Simulation summary

## rutile O2Sn (space group P42/mnm, tetragonal), Ga_Sn defect, net magnetization 1 μB (q = 0), 0 μB (q = -1)
HSE06 results
mass-weighted displacement ΔQ between the charge states (0/-1): 3.12 amu^½ Å
largest displacement of an atom between the charge states (0/-1): 0.20 Å

## CoSi (space group P213, cubic), suspended 1.32 nm diameter [111]-oriented nanowire, 98 atoms per unit cell, composition Co49Si49, T = 300 K, transport along the wire axis
RPBE on rescaled r²SCAN geometries results
remark: not checked against measurements
ballistic conductance: 3.00 G₀
ballistic conductance per cross-sectional area: 0.165 ×10¹⁵ S/m²
ratio to the bulk's ballistic conductance per area: 2.15
ratio to the bulk's conductivity (at the same constant relaxation time): 1.80
share of the ballistic conductance in the majority spin channel: 59 %

## rutile GeO2 (space group P42/mnm), As on Ge's site next to a vacancy of Ge, charge -2, spin 1/2, about C1 symmetry, nucleus: O with 2 Ge at 1.77 Å, 2.78 Å from the atom with the most spin
r²SCAN on HSE06 geometries results
remark: the sign means little, as η is near 1
quadrupole coupling eQVzz/h of ¹⁷O: -6.65 MHz

## a-GeSe, one H2 molecule, most stable location in one simulation box, center-to-nearest-atom distance in undisturbed glass: 2.78 Å, shortest contact: H···Se 2.73 Å
r²SCAN on r²SCAN+rVV10 geometries results
remark: not checked against measurements; a learned potential made the glass
solution energy (from the free gas, negative if bound): 0.12 eV

## LaCl3(10-10), reaction LaI2* + Cl* + HI(g) → LaI3* + HCl(g) at a top La atom (originally bonded to 8 Cl), 1.96 nm² cell
ωB97M-V//r²SCAN+rVV10 results
remark: not checked against measurements; a state may be metastable
reaction energy of the ligand's uptake: 0.14 eV

## bixbyite O3Y2, nearest-neighbor Zr_Y–H_i pair, S = 1/2 center of charge -1 and roughly C1 symmetry, on the Y site coordinated by 6 O at 2.28 Å on average
HSE06 results
net spin on all the H atoms: 0.00 electrons
net spin on all the O atoms: 0.36 electrons
net spin on all the Y atoms: 0.21 electrons
net spin on all the Zr atoms: 0.43 electrons

## 4H-SiC (space group P63mc), S on C's site next to interstitial N, 4H polytype, charge +1, on the C site with 4 Si at 1.88 to 1.90 Å, atom: Si with 3 C at 1.87 to 2.10 Å, 1 N at 1.90 Å and 1 S at 2.19 Å, 1.9 Å from the defect
HSE06 ΔSCF on r²SCAN geometries results
remark: such values missed their lab check; the frozen core may make Si's shifts 10 to 20% too large
core-level Si 2p binding-energy shift (relative to the same site in the perfect crystal): 0.89 eV
core-level Si 2p binding-energy shift (relative to the mean over Si's sites in the perfect crystal): 0.87 eV

## gaseous TeCl(OEt), name: chloro(ethoxo)tellurium
binary-encounter-Bethe (BEB) theory on G0W0 levels//ωB97X-D3(BJ) results
remark: not checked against measurements
electron energy at the peak of the ionization cross section: 68 eV